Simulation summary

dissociation of adsorbed SiF2I into SiFI* and F* on Si-terminated t-WSi2(112) (tetragonal) was studied in r2SCAN+rVV10//rev-vdW-DF2 (remark: the same calculation in rev-vdW-DF2 missed its lab check), where its ETS − EIS, with the adsorbed reactant as initial state equals 0.38 eV. Within r2SCAN+rVV10//rev-vdW-DF2, the reaction cyclo[C(CF3)CHC(CF3)OSiHO]* → cyclo[C(CF3)CHC(CF3)OSiO]* + H* on Rh(111) (remark: the same calculation in rev-vdW-DF2 missed its lab check; the slab's lower magnetic state isn't used) is found to have an ETS − EIS, with the adsorbed reactant as initial state of 0.40 eV.